DFT results

Task: estimate the r2SCAN result for neutral V_Zn (14-fold site) in orthorhombic Rh2AgZn3 (Cmmm) (24 atoms/cell).
Answer: electronic DOS in a window of about ±0.4 eV centered on the Fermi energy 0.322 states/eV per atom

Q: What does vdW-DF-C09 give for D019 Ti3Sn (P63/mmc)?
A: The electronic DOS in a window of about ±0.4 eV centered on the Fermi energy is 1.227 states/eV per atom.

Q: What does HSE06 give for neutral V_Zn in tetragonal NbPd6Zn (P4/mmm) (32 atoms/cell)?
A: The electronic DOS in a window of about ±0.4 eV centered on the Fermi energy is 0.428 states/eV per atom.

Q: What does PBEsol give for the (100) surface of LaRh2SbAs (P4/nmm) (8.8 Å film)?
A: The theoretical electronic band gap is 0.00 eV.

Task: estimate the HSE06 result for a (010)-oriented surface of monoclinic gadolinium pyrosilicate (Gd2Si2O7) (P21/c) (11.0 Å thick).
Answer: theoretical electronic band gap 5.44 eV

Q: What does PBEsol give for La2Cu4Ga3Sn (P-4m2)?
A: The electronic DOS in a window of about ±0.4 eV centered on the Fermi energy is 0.549 states/eV per atom.

Q: What does PBEsol give for orthorhombic Cd2Sn2As3P (Fmm2)?
A: The E_form is -0.07 eV per atom.

Q: What does LDA give for monoclinic Ir2Sn3(010) (C2/c) (12.0 Å thick) (remark: doubtful: it includes the strain energy of another functional's geometry)?
A: The surface energy is 1.35 J/m2.

Task: estimate the LDA result for Au_Pd (10-fold site) in monoclinic Ti3Co2Pd2As4 (Pm) (site fraction 1/6) (remark: doubtful: it includes the strain energy of another functional's geometry).
Answer: substitution energy E_sub 0.98 eV

Task: estimate the r2SCAN+D3(BJ) result for neutral Se_S (next to 3 Ta) in trigonal HfTaS2Se2 (P3m1) (24 atoms/cell).
Answer: average outward displacement of the defect's nearest neighbors 0.042 Å and largest displacement magnitude among host-lattice atoms 0.046 Å

Task: estimate the PBEsol result for Ag_In (site 2 of 2) in indium antimonide-IV (Cmcm) (site fraction 1/12).
Answer: a-axis length 5.985 Å, unit-cell parameter b 6.101 Å, lattice constant c 17.68 Å, doped-site bond distance d_avg, averaged over the 8 nearest neighbours 3.083 Å and atomic volume change ΔΩ/Ω0 -1.271 %

Q: What does r2SCAN+rVV10 give for the (11-20) surface of Mg2RhSi (P63/mmc) (10.4 Å film)?
A: The surface energy is 1.56 J/m2.